Calculated properties

compound & system & method & mean net Bader charge of Al [e] & mean net Bader charge of In [e] & mean net Bader charge of N [e] \\
\hline
AlN:In (8.33 cat%), layered hexagonal structure with the layers fixed flat & clamped to the wurtzite phase's (0001) plane at -3% biaxial strain, one quasi-random Al44In4N48 cell & r2SCAN+rVV10 & 2.51 & 1.59 & -2.44 \\